Simulation summary

According to PBEsol ΔSCF on r²SCAN+rVV10 geometries, a surface Hf atom (bonded to 6 O, and to O of the adsorbate; 1.0 Å below the adsorbate-free surface's top heavy atom) beside reacted Si(OEt)4 (split into C6H15O3Si (on Hf and O) and C2H5O (on Hf)) on pristine monoclinic HfO₂(001) (adsorption density 0.95 nm⁻²) (remark: its lab check passed, but had no case like this; the surface is metastable, as it has a lower form; its calibration, in a metal, may not carry over; other products may be lower; less sure for a transition metal in a compound) has a core-level Hf 4f7/2 binding energy (from the vacuum level of the adsorbate-free surface, calibrated to one measured line) of 21.61 eV.